At the DD-r2SCAN level, H_i in theta-Al2O3 (net spin 0 μB at charge +1 and 1 μB at charge 0) (remark: one charge is never the lowest (negative U)) shows a configuration coordinate displacement ΔQ for the +1/0 transition of 1.93 amu^½ Å and a maximum displacement of any atom between the q = +1 and q = 0 geometries of 0.58 angstrom.

According to DFT-HSE06, Ag on Si's site in 3C-SiC (F-43m) (net spin 2 μB at charge -1 and 1 μB at charge -2) (remark: the spin is unsure) has a configuration coordinate displacement ΔQ for the -1/-2 transition of 0.72 amu^½ Å and a maximum displacement of any atom between the q = -1 and q = -2 geometries of 0.04 angstrom.

At the HISS level, a nearest-neighbor Va_Ga–Zn_Ga pair in alpha-GaN (net spin 1 μB at charge +1 and 0 μB at charge 0) (remark: the same atoms are lower as another defect) shows a configuration coordinate displacement ΔQ for the +1/0 transition of 1.88 amu^½ Å and a maximum displacement of any atom between the q = +1 and q = 0 geometries of 0.12 angstrom.

According to DFT-r2SCAN, Mn_Zr in baddeleyite (ZrO2) (net spin 4 μB at charge -1 and 5 μB at charge -2) has a configuration coordinate displacement ΔQ for the -1/-2 transition of 2.66 amu^½ Å and a maximum displacement of any atom between the q = -1 and q = -2 geometries of 0.25 angstrom.

According to DD-r2SCAN, a nearest-neighbor Va_O–Mg_Zn pair in wurtzite ZnO (No. 186) (net spin 1 μB at charge +1 and 0 μB at charge 0) (remark: one charge is never the lowest (negative U); the pair isn't bound at some charges) has a configuration coordinate displacement ΔQ for the +1/0 transition of 5.59 amu^½ Å and a maximum displacement of any atom between the q = +1 and q = 0 geometries of 0.51 angstrom.

According to DFT-HSE06, Sr on Hf's site in HfO2 (Pca21) (net spin 2 μB at charge +2 and 1 μB at charge +1, in a metastable form at charge +1) (remark: the same atoms are lower as another defect) has a configuration coordinate displacement ΔQ for the +2/+1 transition of 3.22 amu^½ Å and a maximum displacement of any atom between the q = +2 and q = +1 geometries of 0.24 angstrom.

According to DD-r2SCAN, a nearest-neighbor Va_N–O_N pair in beta-Si3N4 (on the N site with 3 Si neighbours at a mean 1.73 Å and the N site with 3 Si neighbours at a mean 1.74 Å, net spin 0 μB at charge +2 and 1 μB at charge +1, in a metastable form at charge +2) (remark: one charge is never the lowest (negative U); the pair isn't bound at some charges) has a configuration coordinate displacement ΔQ for the +2/+1 transition of 3.60 amu^½ Å and a maximum displacement of any atom between the q = +2 and q = +1 geometries of 0.49 angstrom.